Calculated properties

Ir(CH2CHCH2)3 on Ir(111) with 5.0 preadsorbed CH3C per nm², 1.61 nm² cell; RPBE//rev-vdW-DF2 (remark: the same calculation in rev-vdW-DF2 missed its lab check on clean surfaces; it binds differently on the clean surface); E_ads − E_ads(clean surface), positive if weaker 1.35 eV
Mo(CH2CHCHCH2)3 on Mo(110) with 9.1 preadsorbed NH per nm², 1.75 nm² cell; RPBE//rev-vdW-DF2 (remark: the same calculation in rev-vdW-DF2 missed its lab check on clean surfaces; an adsorbed state may be short-lived; the layer has a lower arrangement that the search missed; the clean surface was searched harder than the layer; it binds differently on the clean surface); E_ads − E_ads(clean surface), positive if weaker 4.10 eV
RuO4 on Ru(10-15) with 8.9 preadsorbed CO per nm², 1.35 nm² cell; rev-vdW-DF2 (remark: this method missed its lab check on clean surfaces; the layer rearranges into a higher form than its reference, and a lower one may exist; it may split as it lands; the search may have missed a lower arrangement of the layer); E_ads − E_ads(clean surface), positive if weaker 2.48 eV